First-principles data

Calculations on PdSi on amorphous Al2O3 with r²SCAN (remark: a learned potential made the glass; this method failed a lab check: effective work function on HfO₂) yield an effective work function of 4.253 eV. With dielectric-dependent PBE0, we obtain for a film of a-La0.8Al0.2O1.5 on GaN (remark: a learned potential made the glass) a computed insulator gap of 5.488 eV. Calculations on cubic TmMg(100) grown on fcc Cu(100) with r²SCAN+rVV10 yield a work of separation of 2.89 J/m², a shortest distance across of 2.56 Å and a contact potential of -1.42 eV. With r²SCAN+rVV10 with HSE06 band edges, we obtain for a rhombohedral Ba2NF(0001)/trigonal SrMg2N2(0001) junction a valence offset (film less substrate) of 0.08 eV and a conduction offset (film less substrate) of -1.03 eV. With r²SCAN+rVV10, we obtain for cubic YSb(100) grown on monoclinic Co2Al9(001) a work of separation of 1.53 J/m², a shortest distance across of 2.61 Å and a contact potential of -0.33 eV. Calculations on crystalline Zr3TiN4/a-Al2O3, with 4.5 interfacial O atoms per nm² with r²SCAN with HSE06 band edges (remark: a learned potential made the glass; doubtful) yield a hole barrier of 3.474 eV. Calculations on a ScSb/c-BN(001) stack with r²SCAN yield an interface energy of 2.84 J/m². Calculations on a monoclinic MoTe2(001)/rhombohedral BaSnF6(11-20) stack with r²SCAN+rVV10 with HSE06 band edges (remark: this method failed a lab check: a barrier's change between two metals on one substrate) yield an electron barrier of 1.45 eV and a hole barrier of 6.30 eV. With r²SCAN+rVV10, we obtain for B2 PrCd(100) grown on rhombohedral NaLuS2(10-14) (remark: this method failed a lab check: work of separation) a work of separation of 1.38 J/m². With r²SCAN+rVV10, we obtain for B2 ThTe(111) grown on monoclinic SrAl4O7(100) (remark: this method failed a lab check: work of separation) a work of separation of 1.79 J/m². Calculations on Li2O(110) covered by Rh(111) with r²SCAN+rVV10 yield a spacing of 2.23 Å. Calculations on the interface of InSb with In0.875Al0.125As0.25Sb0.75 on a (001) InSb substrate with HSE06 + spin-orbit coupling (remark: a layer has next to no gap) yield an electron barrier from the first layer into the second of -0.150 eV, a hole barrier from the first layer into the second of 0.035 eV, a computed first layer's gap of 0.077 eV and a computed second layer's gap of -0.038 eV. With r²SCAN with HSE06 band edges, we obtain for ScH2 on ZnO(0001) (remark: this method failed its lab check) an electron barrier of -0.62 eV and a hole barrier of 3.12 eV. Calculations on Ta2C(01−11) covered by Sr(111) with r²SCAN+rVV10 yield a work of separation of 1.76 J/m², a work of adhesion (at most twice the metal's surface energy) of 0.86 J/m², a contact angle of 0 degrees and a spacing of 2.74 Å. Calculations on a cubic AlP(110)/monoclinic ScAl3N4(010) [wurtzite (11-20)] junction with r²SCAN+rVV10 with HSE06 band edges yield a valence offset (film less substrate) of 1.51 eV and a conduction offset (film less substrate) of -1.27 eV. Calculations on a cubic ScAs(100)/orthorhombic LaRhO3(001) stack with r²SCAN+rVV10 with HSE06 band edges (remark: this method failed a lab check: a barrier's change between two metals on one substrate) yield an electron barrier of 0.82 eV and a hole barrier of 1.32 eV. Calculations on a ScCo/6H-SiC(0001) stack with r²SCAN with HSE06 band edges (remark: this method failed its lab check) yield an electron barrier of 1.01 eV and a hole barrier of 1.90 eV. With r²SCAN+rVV10 with HSE06 band edges, we obtain for a rhombohedral ZnGeO3(0001)/rhombohedral Ga2O3(0001) junction a valence offset (film less substrate) of -0.37 eV and a conduction offset (film less substrate) of -0.54 eV. With r²SCAN+rVV10, we obtain for Al(001) on Nb-ended NbB2(0001) (aluminium diboride structure) a work of separation of 4.47 J/m², a work of adhesion (at most twice the metal's surface energy) of 2.39 J/m², a contact angle of 0 degrees and a spacing of 2.19 Å. Calculations on a hexagonal MoTe2(0001)/tetragonal CuBSe2(110) junction with r²SCAN+rVV10 with HSE06 band edges yield a valence offset (film less substrate) of 0.48 eV and a conduction offset (film less substrate) of -0.65 eV. Calculations on a cubic VN(100)/trigonal MgI2(0001) stack with r²SCAN+rVV10 with HSE06 band edges (remark: this method failed a lab check: a barrier's change between two metals on one substrate) yield an electron barrier of 1.10 eV and a hole barrier of 3.04 eV. With r²SCAN+rVV10 with HSE06 band edges, we obtain for a hexagonal Nb3Se4(10-10)/tetragonal SnO2(110) stack (remark: this method failed a lab check: a barrier's change between two metals on one substrate) an electron barrier of -0.27 eV and a hole barrier of 3.13 eV. Calculations on a Cr3Si/ZnO(000-1) stack with r²SCAN yield an interface energy of 0.87 J/m². With r²SCAN+rVV10, we obtain for CaMoO4(001) covered by Rh(001) (remark: this method failed a lab check: a work of adhesion's change between two substrates) a work of separation of 1.15 J/m², a work of adhesion (at most twice the metal's surface energy) of 1.15 J/m² and a contact angle of 129 degrees. With r²SCAN, we obtain for amorphous Si0.5Ti0.5O1.22N0.52 on 4H-SiC (remark: a learned potential made the glass) an insulator density of 2.801 g/cm³ and an insulator's optical permittivity of 3.777. With r²SCAN+rVV10, we obtain for the Cu3Au(111)/GaTe monolayer contact a unrelaxed work of separation of 0.739 J/m², a spacing of 2.596 Å, a work function of the contact of 4.869 eV and a change of vacuum level on adding the sheet of -0.778 eV. Calculations on cubic AlAs(110) grown on hexagonal InGaO3(11-20) with r²SCAN+rVV10 yield a work of separation of 1.74 J/m², a shortest distance across of 1.72 Å and an interface dipole of 1.39 eV. With a dielectric-dependent hybrid + spin-orbit coupling, we obtain for the interface of β-Ga2O3 with β-AlGa0.75In0.25O3 on a (010) β-Ga2O3 substrate (remark: this method failed a lab check: barrier for holes) a hole barrier from the first layer into the second of 0.069 eV. With r²SCAN+rVV10, we obtain for monoclinic HfTe3(001) grown on rhombohedral NaErS2(10-14) (remark: this method failed a lab check: work of separation) a work of separation of 0.39 J/m². With r²SCAN+rVV10, we obtain for Fm-3m HfN(100) on P6/mmm YSi2(10-10) a work of separation of 1.87 J/m², a shortest distance across of 2.10 Å and a contact potential of -2.40 eV. Calculations on Ga(010) on HfSiO4(101) (zircon structure) with r²SCAN+rVV10 with HSE06 band edges yield an electron barrier of 2.61 eV. With HSE06 with r²SCAN's spin-orbit shift, we obtain for the 2D heterostructure WSi2N4/BiI3 a computed lower sheet's gap of 2.164 eV and a computed upper sheet's gap of 2.730 eV.